Computed values

crystal & space group & system & method & remark & result \\
\hline
wurtzite AlN & P63mc & Ga_Al-V_Al associate, N↑ − N↓ equivalent to 2 μB at q = +1 and 3 μB at q = 0 & HSE06 & may be a broken-symmetry spin state; such values missed their lab check & free-to-bound emission linewidth at 0 K (electron capture in charge state +1) 0.44 eV; photoluminescence linewidth at 0 K for recombination of a valence-band hole with the defect in charge state 0 0.44 eV \\
rock salt MgO & - & Cu_Mg defect, N↑ − N↓ equivalent to 2 μB at q = +1 and 1 μB at q = 0 & DD-r2SCAN & such values missed their lab check & free-to-bound emission linewidth at 0 K (electron capture in charge state +1) 0.78 eV; photoluminescence linewidth at 0 K for recombination of a valence-band hole with the defect in charge state 0 0.69 eV \\
monoclinic ZrO2 & P21/c & C_O defect, O site surrounded by 4 Zr atoms averaging 2.21 Å away, m_tot(q = +1) = 1 μB, m_tot(q = 0) = 0 μB, q = +1 not in its ground-state configuration & HISS & one charge is never the lowest (negative U); the host also self-traps holes; such values missed their lab check & photoluminescence linewidth at 0 K for recombination of a valence-band hole with the defect in charge state 0 0.57 eV \\
wurtzite BeO & - & V_O defect, N↑ − N↓ equivalent to 1 μB at q = -1 and 0 μB at q = -2 & r2SCAN & one charge is never the lowest (negative U); such values missed their lab check & photoluminescence linewidth at 0 K for recombination of a valence-band hole with the defect in charge state -2 0.72 eV \\
α-Al2O3 & R-3c & C_O-V_O associate, spin magnetic moments of 0 and 1 μB in charge states +2 and +1, respectively, metastable in charge state +1 & HISS & it has rearranged away from the named sites; a lower electronic state was found; such values missed their lab check & photoluminescence linewidth at 0 K for recombination of a valence-band hole with the defect in charge state +1 0.68 eV \\
alpha-quartz SiO2 & P3221 & Mg_Si-Li_i associate, N↑ − N↓ equivalent to 2 μB at q = +1 and 1 μB at q = 0 & HISS & the spin is unsure; such values missed their lab check & free-to-bound emission linewidth at 0 K (electron capture in charge state +1) 0.73 eV \\
4H-SiC & - & B_C-V_Si associate, Si_h–C_k site pair, total magnetization 2 μ_B (q = -1) and 1 μ_B (q = -2) & HISS & the same atoms are lower as another defect; such values missed their lab check & photoluminescence linewidth at 0 K for recombination of a valence-band hole with the defect in charge state -2 0.40 eV \\
zinc blende InP & F-43m & In_P defect, N↑ − N↓ equivalent to 1 μB at q = -1 and 0 μB at q = -2 & HISS & such values missed their lab check & photoluminescence linewidth at 0 K for recombination of a valence-band hole with the defect in charge state -2 0.16 eV \\
InGaZnO4 & P2/m & Mg_Zn-V_In associate, ordered cation arrangement, at the In site with 6 O nearest neighbours, mean distance 2.19 Å, net magnetization 1 μB in charge state -2 and 0 μB in charge state -3 & HISS & the same atoms are lower as another defect; the pair isn't bound at some charges; such values missed their lab check & photoluminescence linewidth at 0 K for recombination of a valence-band hole with the defect in charge state -3 0.53 eV \\
diamond cubic Si & Fd-3m & In on Si's site next to interstitial Cr, net spin 4 μB at charge +1 and 5 μB at charge 0 & HISS & such values missed their lab check & free-to-bound emission linewidth at 0 K (electron capture in charge state +1) 0.10 eV \\
baddeleyite-type HfO2 & - & W_i defect, N↑ − N↓ equivalent to 0 μB at q = 0 and 1 μB at q = -1 & HISS & the spin is unsure; a lower electronic state was found; the host also self-traps holes; such values missed their lab check & photoluminescence linewidth at 0 K for recombination of a valence-band hole with the defect in charge state -1 0.39 eV \\